DFT results

alpha-aluminum oxide, tin substituting for aluminum (Sn_Al), charge state +1, free-carrier scattering neglected, defect concentration 1 × 10²⁰ cm⁻³, directionally averaged / HSE06 (partly with r2SCAN force constants) + T-matrix and Boltzmann transport (remark: the same calculation in r2SCAN missed its lab check on dopants that give free carriers; the defect's scattering is probably a little low) / reduction of the lattice thermal conductivity at 300 K: 25 % / added thermal resistivity at 300 K: 8.9 m K/kW
O⁻ + ReO₂(NH₂)⁺ ion-pair channel of gas-phase ReO₃(NH₂) under electron impact / CCSD(T)//ωB97X-D3(BJ) (remark: not checked against measurements; some of this molecule's thresholds have a large triples correction) / thermochemical threshold energy at 0 K: 13.34 eV
rutile-type TiO₂ with 2 substitutional Sc on the Ti sublattice and 1 vacancy on the O sublattice per 8-formula-unit cell, lowest-energy configuration found, (110) film epitaxially strained to MoO₂, space group Cm, axes of the ideal rutile cell with a ≤ b / LDA (remark: not checked against measurements; for one orientation of the dopants; undoped rutile TiO2 comes out much too soft; includes local shifts around the defects) / mean polar displacement of Ti along a: 0.061 Å / mean polar displacement of Ti along b: 0.094 Å / mean polar displacement of Ti along c: 0.000 Å / ionic polarization from formal charges: 3.5 μC/cm²
the reaction BHF* → BF* + H* on Ir(111) / harmonic transition-state theory on r2SCAN+rVV10//rev-vdW-DF2 (remark: the same calculation in rev-vdW-DF2 missed its lab check on barriers; the saddle is mainly another motion than the bond's breaking) / log10 of the forward rate constant in s⁻¹ (200 °C): 11.7 / log10 of the forward rate constant in s⁻¹ (300 °C): 11.8 / log10 of the forward rate constant in s⁻¹ (400 °C): 11.9 / log10 of the backward rate constant in s⁻¹ (300 °C, per site at unit coverages): -1.7
amorphous In-Ga-Zn oxide (In:Ga:Zn = 1:2:1), Zn atom (bonded to 4 O; 3.37 Å from the defect) at an O vacancy holding one H (charge +1; as H on metal; the missing O was bonded to 1 In, 1 Ga and 1 Zn; nearest metals Ga at 1.8 Å, In at 2.1 Å, Zn at 2.5 Å, Ga at 2.8 Å and Zn at 3.4 Å) / LAK on r2SCAN geometries (remark: such values missed their lab check; a learned potential made the glass) / quadrupole coupling C_Q of ⁶⁷Zn: -22.1 MHz
gaseous ZrCl(NH2), name: amidochlorozirconium / binary-encounter-Bethe (BEB) theory on Hartree-Fock orbitals with an ωB97M-V threshold (remark: not checked against measurements; Hartree-Fock's electronic state may differ from DFT's; a ground state's spin is unsure) / total electron-impact ionization cross section at 8 eV: 0.344 Å² / total electron-impact ionization cross section at 10 eV: 0.932 Å² / total electron-impact ionization cross section at 12 eV: 1.57 Å² / total electron-impact ionization cross section at 15 eV: 3.22 Å² / total electron-impact ionization cross section at 20 eV: 5.74 Å² / total electron-impact ionization cross section at 30 eV: 8.66 Å²
YPd (Cmcm) / r2SCAN + Boltzmann transport (remark: this method missed its lab check) / phonon-limited resistivity at 673 K (along a): 35.8 μΩ cm / phonon-limited resistivity at 673 K (along b): 63.0 μΩ cm / phonon-limited resistivity at 673 K (along c): 25.6 μΩ cm / phonon-limited resistivity at 673 K (averaged over directions): 36.2 μΩ cm
amorphous InGaZnO₄ (a-InGaZnO₄), O atom (bonded to 1 In, 1 Ga and 2 Zn; 3.05 Å from the defect) at an O vacancy (charge +2; the missing O was bonded to 2 Ga and 1 Zn; nearest metals Ga at 2.3 Å, Zn at 2.6 Å, Ga at 3.0 Å, Ga at 3.4 Å and Zn at 3.4 Å) / r2SCAN (remark: not checked against measurements; a learned potential made the glass; without the cell's charged background, about 0.2 eV higher per unit of positive charge; with the core hole its sign may differ) / initial-state O 1s binding-energy shift (relative to its element's mean in the defect-free film): 0.37 eV / initial-state O 1s binding-energy shift (relative to the same atom without the defect): 0.33 eV
cyclo[CH(SiCl₂)CHCHCHCH]* → Cp(ads) + SiCl₂* on the Si-terminated (101̄2) surface of NbSi₂ / harmonic transition-state theory on RPBE//rev-vdW-DF2 / log10 of the forward rate constant in s⁻¹ (200 °C): 8.5 / log10 of the forward rate constant in s⁻¹ (300 °C): 9.5 / log10 of the forward rate constant in s⁻¹ (400 °C): 10.2 / log10 of the backward rate constant in s⁻¹ (300 °C, per site at unit coverages): 5.0
methylated amorphous SiO2 (a model of SiOCH), with 2.8 Si-CH3 and 1.4 OH per nm², carrying the product of O-H* + RuCpEt(CO)2 → O-RuEt(CO)2* + CpH, reaction RuEt(CO)2* + H2 → RuH(CO)2* + C2H6, 1.45 nm² cell, gas at 10 Pa / transition-state theory on r2SCAN+rVV10 (remark: not checked against measurements; one patch of a glass that a learned potential made; the slab may have a lower form) / log10 of the reverse rate constant in s⁻¹ (250 °C): 3.7 / log10 of the reaction probability per collision (250 °C): -3.7
O vacancy near the interface of Hf₀.₅Zr₀.₅O₂ on SiO₂ on Si(001), 2.3 Å into the amorphous SiO2 from interface 3, the second interface of SiO2 with Hf0.5Zr0.5O2, at a site bonded to 2 Si / TASK (remark: one site in one model; shallow levels aren't counted) / stable charge across the gap of Si: 0.00 e
the gas-phase ion-pair formation e⁻ + Mo(NtBu)2H2 → Mo(NtBu)H2⁻ + NtBu⁺ (rearranged) + e⁻ / ωB97M-V//ωB97X-D3(BJ) (remark: not checked against measurements; the double hybrid and the other functionals disagree) / thermochemical threshold energy at 0 K: 9.80 eV
NiCl₂(101̄4), reaction Ni* + Cl* + Htfac(g) → Ni(tfac)* + HCl(g) (tfac = trifluoroacetylacetonate) at a top Ni atom (originally bonded to 5 Cl), 1.44 nm^2 surface supercell / rev-vdW-DF2//r2SCAN+rVV10 (remark: not checked against measurements) / reaction energy of the ligand's uptake: 0.34 eV
CH₃CN on the Ni/Si-terminated NiSi(010) surface (b < a < c setting) / r2SCAN+rVV10//rev-vdW-DF2 (remark: the same calculation in rev-vdW-DF2 missed its lab check on binding energies) / harmonic free energy of adsorption at 10 Pa (200 °C): -0.76 eV / harmonic free energy of adsorption at 10 Pa (300 °C): -0.50 eV / harmonic free energy of adsorption at 10 Pa (400 °C): -0.25 eV
scission of Rh(CH₂CHCH₂)₂* into Rh(CH₂CHCH₂)(CH₂CCH₂)* and H* on Si-terminated MnP-type RhSi(011) (cell axes ordered b < a < c) / harmonic transition-state theory on r2SCAN+rVV10//rev-vdW-DF2 (remark: the same calculation in rev-vdW-DF2 missed its lab check on barriers; the barrier may be too low, as DFT didn't follow the whole path) / log10 of the forward rate constant in s⁻¹ (200 °C): 2.5 / log10 of the forward rate constant in s⁻¹ (300 °C): 4.4 / log10 of the forward rate constant in s⁻¹ (400 °C): 5.8 / log10 of the backward rate constant in s⁻¹ (300 °C, per site at unit coverages): 2.3
gaseous GaCl3(SMe2), name: trichloro(dimethyl sulfide)gallium / ωB97X-D3(BJ) / shortest Ga-Cl distance (center to ligand): 2.149 Å / longest Ga-Cl distance (center to ligand): 2.162 Å / Ga-S distance: 2.387 Å / smallest Cl-Ga-Cl angle: 115 degrees / largest Cl-Ga-Cl angle: 119 degrees / smallest Cl-Ga-S angle: 101 degrees
tungsten disilicide (I4/mmm), isolated [001] wire in vacuum, 1.28 nm in diameter,, 75 atoms per unit cell, composition W₂₅Si₅₀, T = 300 K, transport along the wire axis / PBEsol on rescaled r2SCAN geometries (remark: not checked against measurements) / ballistic conductance (Fermi level shifted by -0.2 eV): 11.1 G₀ / ballistic conductance (Fermi level shifted by -0.1 eV): 12.0 G₀ / ballistic conductance (Fermi level shifted by +0.1 eV): 8.00 G₀ / ballistic conductance (Fermi level shifted by +0.2 eV): 7.50 G₀
gaseous RhI2⁻, anion of: rhodium diiodide / ωB97M-V//ωB97X-D3(BJ) / ground-state spin multiplicity: 3
(Zn, Ti)-codoped w-AlN with Zn on 16.7% and Ti on 16.7% of cation sites, stress-free, Al₃₂Zn₈Ti₈N₄₈ SQS supercell, one configuration / HSE06 / longitudinal sound speed along c at open circuit: 9.08 km/s
the gas-phase reaction CH3CH(CH3)NH2 → CH3CHCH2 + NH3 / ωB97M-V//PBE0-D3(BJ) (remark: this method missed its lab check on main-group barriers) / activation enthalpy at 298 K (one step): 284.6 kJ/mol
clean copper (111) surface, reaction pyrrole → NC4H4* + H* (by N-H scission), simulation cell cross-section 0.88 nm² / r2SCAN+rVV10 / N-H distance at the transition state (a bond that the reaction breaks): 1.52 Å / lower bound on the transition state's imaginary frequency: 1276 cm-1 / zero-point correction to the transition-state energy (relative to the separated reactants): -0.24 eV
gaseous Ru(acac)2(CO)⁻, doublet, anion of: bis(acetylacetonato)(carbonyl)ruthenium / ωB97X-D3(BJ) / shortest Ru-O distance (center to ligand): 2.078 Å / longest Ru-O distance (center to ligand): 2.311 Å / Ru-C distance (center to ligand): 1.805 Å / smallest C-Ru-O angle: 93 degrees / largest C-Ru-O angle: 174 degrees / smallest O-Ru-O angle: 83 degrees
ruthenium metal (P6₃/mmc), suspended (101̄0)-oriented film, 0.94 nm in thickness,, thickness 8 atomic layers, two Ru-terminated surfaces, each cut 0.78 Å above the underlying layer, T = 300 K, I ∥ [0001] / r2SCAN (remark: not checked against measurements; magnetic here, unlike the bulk, perhaps spuriously; functionals differ widely on its moments) / ballistic conductance per width: 13.5 G₀/nm / ballistic conductance per cross-sectional area: 1.12 ×10¹⁵ S/m² / ratio to the bulk's ballistic conductance per area: 0.664 / ratio to the bulk's conductivity (at the same constant relaxation time): 0.382 / share of the ballistic conductance in the majority spin channel: 57 %
Si-terminated ZrSi₂(021) surface with an adsorbed CH₃ layer (lattice constants c < a < b), cell cross-section 0.92 nm^2 / rev-vdW-DF2 (remark: not checked against measurements) / mean adsorption energy per adsorbate (negative if bound) (1.1 per nm²): -2.82 eV / mean adsorption energy per adsorbate (negative if bound) (2.2 per nm²): -2.77 eV / mean adsorption energy per adsorbate (negative if bound) (3.3 per nm²): -2.69 eV / mean adsorption energy per adsorbate (negative if bound) (5.5 per nm²): -2.48 eV / mean adsorption energy per adsorbate (negative if bound) (6.6 per nm²): -2.40 eV / mean adsorption energy per adsorbate (negative if bound) (7.6 per nm²): -2.25 eV